First-principles data

WF₆ on pristine cubic (zinc-blende) ZnS(110) (molecular adsorbate, areal density 0.82 nm⁻²) was studied in HSE06-D3//r²SCAN+rVV10 (remark: the same calculation in r2SCAN+rVV10 missed its lab check), where its adsorption energy, negative when adsorption is favourable equals -0.43 eV.

the reaction Mo(C6H6)2* → Mo(cyclo[CCHCHCHCHCH])(C6H6)* + H* on Si-terminated tetragonal MoSi2(112) precovered with 4.8 H per nm² (in-plane cell area 1.65 nm²) was studied in harmonic transition-state theory on r²SCAN+rVV10//rev-vdW-DF2 (remark: the same calculation in rev-vdW-DF2 missed its lab check on clean surfaces' barriers; the surface itself rearranges; may be too fast, as any rise to the separated fragments isn't counted), where its lg(k_fwd/s⁻¹) at 200 °C equals -0.5, its lg(k_fwd/s⁻¹) at 300 °C equals 1.7 and its lg(k_fwd/s⁻¹) at 400 °C equals 3.3.

Within r²SCAN + Kubo-Greenwood on PBEsol geometries, randomly distributed Sb_Si substitutional defects in NiSi (Pnma, No. 62) (24% of Si sites, equivalent to 12.0 per 100 total lattice sites, no thermal vibrations, isotropic average) (remark: a cell changed shape, which a film might not allow) is found to have an electrical resistivity in the T → 0 limit of 53.1 μΩ cm and a residual electrical resistivity normalized by defect concentration of 4.4 μΩ cm per % of sites.

the gas-phase reaction Ta(N(CH₃)₂)5 + BH₃ → TaH(N(CH₃)₂)4 + BH₂N(CH₃)₂ was studied in PBE0-D3(BJ)//ωB97X-D3(BJ) (remark: not checked against measurements), where its enthalpy of the singlet transition state for step 2 of 2 relative to the separated reactants at 298 K equals -117.1 kJ mol⁻¹.

Within HSE06-D3//r²SCAN+rVV10, dicobalt hexacarbonyl tert-butylacetylene adsorbed on hydroxylated hexagonal La2O3(0001), with 10.0 OH per nm² (coverage 0.83 per nm², intact) (remark: not checked against measurements; one of several forms of this termination; the surface is metastable, as it has a lower form; a bond of the surface opens) is found to have an adsorption energy, negative when adsorption is favourable of -2.09 eV.

An ordered monolayer of the carboxylic acid C9H18O2 (R-COOH → RCOO* + ½ H2, R = octyl) on clean Pt(111) single-crystal surface was studied in r²SCAN+rVV10 on rev-vdW-DF2 geometries (remark: this kind of calculation missed its lab check), where its surface density that minimises the energy per adsorbed molecule (3.75, 4.28 and 5 compared) equals 5.00 molecules/nm².

A Ba atom occupying an In lattice site in ordered In₀.₁₂₅Al₀.₈₇₅N (Cm, No. 8) (atomically ordered alloy) was studied in r2SCAN (remark: the spin is unsure), where its N_unpaired (q = +1) equals 2, its N_unpaired (q = 0) equals 1, its N_unpaired (q = -1) equals 0.0 and its m_loc(Ba), q = +1, PAW-sphere projection equals 0.12 μ_B.

The (110) surface of BN (F-43m) (19.1 Å slab, cut between atomic planes 1.28 Å apart, with B and N outermost on both sides, reconstructed in a cell of 2.55 × 7.22 Å) was studied in r2SCAN (remark: on a k-mesh that may miss the band edges), where its calculated slab Eg (incl. surface states) equals 2.31 eV.

the reactant complex of the gas-phase reaction MoH2Cp2 + SiF(OH)(OSiH3)2 → MoH(OSiF(OSiH3)2)Cp2 + H2 (singlet; second reactant: a molecular model of a silanol beside a fluoride; surface modeled: silica) was studied in ωB97X-D3(BJ), where its hydrogen–hydrogen distance for the bond formed by the reaction equals 1.90 angstrom and its MBO(H–H) for the bond made in the reaction equals 0.00.

Within rev-vdW-DF2, the transition-state structure for O diffusing into RuAl(110) (Al/Ru termination) (the least strongly bound of 10.5 O/nm² adsorbed atoms (8 per cell), the others staying on the surface, on the path between its preferred site in the top 2.15 Å and its preferred site 2.15 to 4.3 Å below the surface) is found to have a maximum displacement d_max of any host atom in response to all O in the supercell of 0.94 angstrom and a host-lattice strain energy per cell due to all O atoms of 3.57 eV.

Within r²SCAN+rVV10, the band of the rock of CH3 bonded to N (mixed with the rock of CH3 bonded to C; the lower in wavenumber of 2 such; 6 modes per cell) at the reacting site after the step N-H* + Hf(NEtMe)4 → N-Hf(NEtMe)3* + HNEtMe on (2×1)-reconstructed Si(100) surface with each dimer capped by one NH₂ and one H and all NH₂ on the same side of the row (in-plane cell area of 1.2 nm²) (remark: the product may have lower forms) is found to have a position of the band's lowest-lying mode in the harmonic approximation of 1091 1/cm and a harmonic wave number of the uppermost mode in the band of 1130 1/cm.

Within r2SCAN, vacancy-assisted Ga migration in VN (P-6m2, No. 187) (N-substitutional, in a pair with V_N, rich limits at Δμi = 0 or zero vacancy formation energy, whichever is reached first, without other compounds) (remark: this method missed its lab check; a structure wasn't relaxed in its final electronic state; an upper bound; diffusion in real samples may be far faster) is found to have a diffusion activation energy at the equilibrium vacancy concentration under V-rich conditions of 3.98 eV and a diffusion activation energy at the equilibrium vacancy concentration under N-rich conditions of 6.69 eV.